Sc3C2Cl (#164) | r2SCAN meta-GGA (remark: doubtful) | hole eff. mass (directional harmonic avg.): 0.594 m_e
ordered Ba0.5Sr0.5ZrO3 (#38), ε_[010] = +1.5%, uniaxial | DFT (PBE) | hole eff. mass (directional harmonic avg.): 1.318 m_e
Pb2LaVO6 (Pmm2) | DFT (PBE) | hole eff. mass (directional harmonic avg.): 0.865 m_e
HfGeO4 (#65) | DFT (PBE) | hole eff. mass (directional harmonic avg.): 1.753 m_e
Mg4As2Te (#187) | r2SCAN meta-GGA | hole eff. mass (directional harmonic avg.): 0.517 m_e
ZrSi2O6 (#21), shear strain of +1.5% between the [001] and [100] directions | DFT (PBE) (remark: doubtful) | hole eff. mass (directional harmonic avg.): 2.012 m_e
ordered Sc0.75In0.25N (#65) | revPBE | hole eff. mass (directional harmonic avg.): 0.442 m_e
InGa3P4 (P3m1) | WC | hole eff. mass (directional harmonic avg.): 0.250 m_e